film of potassium manganese fluoride (100) on indium phosphide (100) | r2SCAN+rVV10 | interfacial work of separation 0.818 J/m2 | closest atomic contact across the interface 2.22 Å | interface dipole Δ -0.531 eV
R-3m Ti5Al2C3(0001) on P3112 V6C5(0001) | r2SCAN+rVV10 | interfacial work of separation 6.54 J/m2 | closest atomic contact across the interface 2.10 Å | work function difference (film minus the substrate) -0.641 eV